r2SCAN predicts that V13WS26 (P-3) has a ρ_calc of 3.85 g cm⁻³, an E_hull (compound itself excluded from the hull) of 60 meV atom⁻¹, an E_coh of 4.67 eV per atom and a density of states at the Fermi level of 0.30 per eV per atom.
r2SCAN predicts that KHf4Nb2N9 (P2/m) has a ρ_calc of 7.92 g cm⁻³, an E_hull (compound itself excluded from the hull) of 74 meV atom⁻¹ and an E_coh of 6.59 eV per atom.
r2SCAN predicts that Pd16Hf5ScSi7 (P4/mmm) has a ρ_calc of 10.59 g cm⁻³, an E_hull (compound itself excluded from the hull) of 57 meV atom⁻¹, an E_coh of 5.45 eV per atom and a density of states at the Fermi level of 0.39 per eV per atom.
r2SCAN predicts that Ga8In8Pd16H (Amm2) (without spin polarization) has a ρ_calc of 9.57 g cm⁻³, an E_coh of 3.91 eV per atom and a density of states at the Fermi level of 0.254 per eV per atom.
r2SCAN gives Ga12IrSm4 (Im-3m) a ρ_calc of 8.38 g cm⁻³, an E_hull (compound itself excluded from the hull) of 35 meV atom⁻¹ and a density of states at the Fermi level of 0.27 per eV per atom.
r2SCAN predicts that ordered Sr0.5Ca0.5HgO2 (R-3m) has a ρ_calc of 6.58 g cm⁻³ and an E_coh of 3.89 eV per atom.
r²SCAN+rVV10 predicts that GeSi11C12 (P31m) has a ρ_calc of 3.49 g cm⁻³, an E_hull (compound itself excluded from the hull) of 35 meV atom⁻¹ and an E_coh of 6.49 eV per atom.
r²SCAN+U predicts that FeGa2O4 (I41/amd) has a ρ_calc of 5.82 g cm⁻³ and an E_hull (compound itself excluded from the hull) of -25 meV atom⁻¹.
r2SCAN predicts that Bi4PdO13S2 (P-4) has a ρ_calc of 6.18 g cm⁻³, an E_hull (compound itself excluded from the hull) of 169 meV atom⁻¹ and an E_coh of 4.02 eV per atom.
r2SCAN gives SnGa2MgN4 (I-42m) a ρ_calc of 5.58 g cm⁻³, an E_hull (compound itself excluded from the hull) of 43 meV atom⁻¹ and an E_coh of 4.24 eV per atom.
r2SCAN predicts that Tc15Th8Si16 (P-4m2) (without spin polarization) has a ρ_calc of 8.87 g cm⁻³, an E_coh of 6.21 eV per atom and a density of states at the Fermi level of 0.784 per eV per atom.
r2SCAN gives AuCu11La12O36 (P-1) a ρ_calc of 7.43 g cm⁻³, an E_hull (compound itself excluded from the hull) of 26 meV atom⁻¹, an E_coh of 5.49 eV per atom and a density of states at the Fermi level of 0.06 per eV per atom.
r²SCAN+rVV10 predicts that Zn5Ba4As4O3 (C222_1) has a ρ_calc of 6.06 g cm⁻³, an E_hull (compound itself excluded from the hull) of 26 meV atom⁻¹ and an E_coh of 3.83 eV per atom.
r²SCAN+rVV10 gives CsSn9Se18 (P-3m1) a ρ_calc of 4.34 g cm⁻³, an E_hull (compound itself excluded from the hull) of 38 meV atom⁻¹, an E_coh of 3.36 eV per atom and a density of states at the Fermi level of 0.22 per eV per atom.
r2SCAN gives TlIr8W (I4/mmm) a ρ_calc of 19.99 g cm⁻³, an E_coh of 6.74 eV per atom and a density of states at the Fermi level of 0.68 per eV per atom.
r2SCAN predicts that Ta (P6/mmm) has a ρ_calc of 16.11 g cm⁻³, an E_coh of 7.84 eV per atom and a density of states at the Fermi level of 0.841 per eV per atom. When Ta (Im-3m) is measured, the density is 16600 kg/m³ (at STP). When Ta (bcc, Im-3m) is measured, the cohesive energy is 8.1 eV per atom.
r2SCAN gives Zr3MgCeN6 (R3m) a ρ_calc of 5.51 g cm⁻³, an E_hull (compound itself excluded from the hull) of 48 meV atom⁻¹ and an E_coh of 6.34 eV per atom.
r2SCAN gives Bi2Si4O11 (P1) a ρ_calc of 3.82 g cm⁻³, an E_hull (compound itself excluded from the hull) of 87 meV atom⁻¹ and an E_coh of 5.67 eV per atom.
r²SCAN+U predicts that MoK2Si3O9 (P-1) has a ρ_calc of 3.26 g cm⁻³ and an E_hull (compound itself excluded from the hull) of -29 meV atom⁻¹.
r2SCAN gives PaAlBr8 (P1) a ρ_calc of 4.10 g cm⁻³ and an E_coh of 3.53 eV per atom.
r2SCAN gives Sc22KC17 (P-1) a ρ_calc of 3.27 g cm⁻³, an E_hull (compound itself excluded from the hull) of 98 meV atom⁻¹, an E_coh of 6.00 eV per atom and a density of states at the Fermi level of 0.36 per eV per atom.
r²SCAN+U gives CrTlO4Cl (P4/n) a ρ_calc of 4.75 g cm⁻³ and an E_hull (compound itself excluded from the hull) of 37 meV atom⁻¹.
r2SCAN gives La5K7H2O10 (R-3m) a ρ_calc of 4.12 g cm⁻³, an E_hull (compound itself excluded from the hull) of 7 meV atom⁻¹ and an E_coh of 4.87 eV per atom.
r2SCAN predicts that AuPd2Ti3BN2 (P-3m1) has a ρ_calc of 9.16 g cm⁻³, an E_hull (compound itself excluded from the hull) of 97 meV atom⁻¹, an E_coh of 5.71 eV per atom and a density of states at the Fermi level of 0.43 per eV per atom.